First-principles data

cubic MgS(100) grown on tetragonal PbTiO3(100); r2SCAN+rVV10 with HSE06 band edges; valence band offset Ev(MgS) − Ev(PbTiO3) 0.67 eV; conduction band offset Ec(MgS) − Ec(PbTiO3) 1.65 eV